Simulation summary

r²SCAN gives Ta3Ru2CN4 (P3m1) an E_f of -0.36 eV/atom. GFN1-xTB (tight binding) predicts that monoclinic copper dibromide (No. 12) (remark: doubtful: it relaxed to a cell whose proportions differ from the given one's by over 8%) has a density of states within about 0.2 eV of the Fermi energy of 1.033 states/eV per atom and an average Fermi velocity of 1.921 10⁵ m/s. r²SCAN gives monoclinic Cr2Mn (No. 12) a minimum first-shell coordination distance d_min of Cr of 2.403 Å and a longest Cr–X distance (X = first-shell neighbor) of 2.435 Å. r2SCAN+D3(BJ) gives trigonal MgHg2Zn3Te6 (No. 156) (remark: doubtful: it includes the strain energy of another functional's geometry) an E_f of -0.47 eV/atom. r²SCAN gives tetragonal NbSn (No. 139) (+1.6% uniaxial strain along [001]) a unit cell dimension a of 3.449 Å, a c of 15.31 Å, a ρ_calc of 7.717 g/cm³, a mean nearest-neighbour distance of 2.883 Å, a minimum first-shell coordination distance d_min of Sn of 2.927 Å and a longest Sn–X distance (X = first-shell neighbor) of 3.071 Å. vdW-DF-cx gives rhombohedral NaLuTe2 (No. 166) a harmonic mean of the directional hole effective masses of 0.294 mₑ. MACE-MPA-0 (machine-learned potential) predicts that trigonal TiCrMo2C2N2 (No. 164) has an atomic volume of 9.7 A^3/atom. r²SCAN gives Ni2In (Pnma) (+0.5% uniaxial strain along [001]) a theoretical VBM–CBM gap of 0.00 eV. HSE06 predicts that tetragonal V7Cu (No. 139) has a density of states within about 0.2 eV of the Fermi energy of 0.848 states/eV per atom. PET-MAD-S 1.6 (machine-learned potential) gives trigonal Pt2ZnSi2 (No. 164) (at 8 GPa) an atomic volume of 14.8 A^3/atom. r²SCAN predicts that tetragonal Al2GeO (No. 122) has an E_f of -1.03 eV/atom. r²SCAN predicts that monoclinic Ti5VC6 (No. 12) (on the lattice of Hf5VC6) has a density of states within about 0.4 eV of the Fermi energy of 0.303 states/eV per atom. PBEsol predicts that AgZn5 (Cmmm) (-2.4% biaxial strain in the (001) plane) (remark: doubtful) has an energy relative to the unstrained structure of 8.042 meV per atom. LAK gives rhombohedral NbCr4Mo2 (No. 166) a theoretical VBM–CBM gap of 0.00 eV. HISS gives TaMoRuCo4Rh (Amm2) (-3% uniaxial strain along [100]) a density of states within about 0.2 eV of the Fermi energy of 0.339 states/eV per atom. rev-vdW-DF2 gives monoclinic FePSe4 (No. 12) an atomic volume of 20.0 A^3/atom.